Simulation summary

Task: estimate the r²SCAN+U result for monoclinic Lu2MnFeO6 in P2_1/c, no. 14.
Answer: ρ 8.44 g/cm³ and ΔE vs. competing phases 33 meV per atom

Task: estimate the r²SCAN result for orthorhombic KPd2F5 in Imma, no. 74.
Answer: magnetic moment per atom 0.00 μB per atom

Task: estimate the PBE result for cubic FeAl2O4 in Fd-3m, no. 227.
Answer: E_form -2.37 eV/atom
In experiments on FeAl2O4 (Fd-3m), the formation enthalpy is -470 kcal/mol (298 K).

Task: estimate the r²SCAN+U result for triclinic NaMoO3 in P-1, no. 2.
Answer: magnetic moment per atom 0.20 μB per atom